Within BLYP, a (11-20) slab of anti-CdCl2-type Cs<sub>2</sub>O (R-3m, rhombohedral) (film thickness 18.6 Å) is found to have an ionization energy of 1.06 eV.
Within PET-OMAD-S (machine-learned potential), B1 ScN is found to have a shear modulus (Hill average) of 164.0 GPa, a Young's modulus (Hill average) of 383.8 GPa, an elastic constant C11 of 408.9 GPa, an elastic constant C12 of 86.37 GPa, an elastic constant C44 of 165.8 GPa and a Poisson's ratio (Hill average) of 0.170.
Within PBEsol, sulfur substituting for selenium (S<sub>Se</sub>) in Cu<sub>2</sub>ZnSnSe<sub>4</sub> (I-42m, tetragonal) (1 out of 16) is found to have a calculated gap between filled and empty levels of 0.000 eV.
A free-standing 2D crystal of CaH<sub>2</sub>O<sub>2</sub> (P-3m1, trigonal) (2L) was studied in vdW-DF-cx, where its calculated band gap equals 4.07 eV.
A (110) slab of CoNiB (Fmmm, orthorhombic) (film thickness 3.6 Å) was studied in PBEsol, where its surface energy equals 2.85 J/m².
A freestanding sheet of Bi1 Ge1 Sb1 Te4 (R3m, No. 160) (1L) was studied in SevenNet-0 (machine-learned potential) (remark: doubtful: it includes the strain energy of another functional's geometry), where its formation energy equals -0.18 eV per atom.
Within GFN1-xTB (tight binding), Si<sub>4</sub>SnGe<sub>3</sub> (P-43m, cubic) is found to have a shear modulus (Hill average) of 34.08 GPa, a Young's modulus (Hill average) of 89.02 GPa, an energy of mixing from SiSn and SiGe in the F-43m structure of -83.08 meV/atom, a Poisson's ratio (Hill average) of 0.306, a Vickers hardness (empirical estimate) of 5.146 GPa and a longitudinal speed of sound in a polycrystal of 5.601 km/s.
Within PBEsol, NbWS<sub>2</sub>Se<sub>2</sub> (Pm, monoclinic) is found to have a density of states within about 0.2 eV of the Fermi level of 0.395 states/eV per atom.
Within LDA, a free-standing 2D crystal of SnCuO<sub>2</sub> (P4mm, tetragonal) (3L) (remark: doubtful) is found to have a cleavage energy of 0.46 J/m².
Within r2SCAN, a thin film exposing the (001) face of LuS (approximately 11 Å thick) is found to have a density of states within about 0.2 eV of the Fermi level of 0.426 states/eV per atom.
Within r2SCAN, ZrTi<sub>3</sub>N<sub>4</sub> (Pm-3m, cubic) is found to have a density of states within about 0.4 eV of the Fermi level of 0.422 states/eV per atom.
A free-standing 2D crystal of BiInSe<sub>3</sub> (R3m, rhombohedral) (1-layer) was studied in PET-MAD-S 1.6+D3(BJ) (machine-learned potential), where its cleavage energy equals 0.38 J/m².